Computed values

[r2SCAN+rVV10] pristine TiN(100), trimethylindium adsorbed on a full inhibitor layer of aniline (bound by aniline → C6H6N* + ½ H2; 4.5 per nm²), 1.78 nm² cell: d(In_mol···C_inh), shortest = 2.91 Å, In height of the precursor above the pristine layer's top heavy atom = 2.4 Å, net Bader charge of the adsorbed molecule = -0.03 e
[r2SCAN+rVV10] a-HfO₂ with a surface OH coverage of 6.7 per nm², trimethylindium adsorbed on a full inhibitor layer of aniline (bound by aniline + OH* → C6H6N* + H2O; 4.2 per nm²), less one molecule per cell,, 1.19 nm² cell (remark: one patch of a glass that a learned potential made): d(In_mol···C_inh), shortest = 2.91 Å, In height of the precursor above the pristine layer's top heavy atom = -1.2 Å, net Bader charge of the adsorbed molecule = -0.03 e